Computed values

Crystal, Case, Method, Remark, "Shortest interfacial C-Hf bond, adsorbate C to substrate Hf [Å]", "Shortest interfacial C-O bond, adsorbate C to substrate O [Å]", "O-H(surf)···F hydrogen bond length (shortest, H···F) [Å]", Largest change in d(C–F) from the free to the adsorbed molecule [Å]
CF₂ adsorbate on a hydroxylated monoclinic HfO₂(001) surface with a bridging OH coverage of 7.6 per nm², "coverage 0.95 per nm², intact", r2SCAN+rVV10, "at best metastable, as a reacted form is lower in r2SCAN+rVV10", 2.25, 1.40, 1.66, 0.094